Within r2SCAN+rVV10, an N atom (in C4H15HfN4; bonded to H, N and Hf; accepting an H bond from N) of the adsorbed product of the step N-Hf(NMe2)3* + N2H4 → N-Hf(NMe2)2(NHNH2)* + HNMe2 (earlier: Hf(NMe2)4 binds at N-H and loses NMe2 as HNMe2) on β-Si₃N₄(0001) surface with 6.0 NH₂ and 6.0 NH groups per nm² (0.67 nm⁻² coverage) (remark: the product may have lower forms) is found to have a bonded N–H distance of 1.02 Å, a N-N bond distance of 1.43 Å, a bonded N–Hf distance of 2.12 Å, a H···A contact length of the accepted hydrogen bond (D = N) of 2.14 Å and a z − z(top heavy atom of the adsorbate-free surface) of 2.2 Å.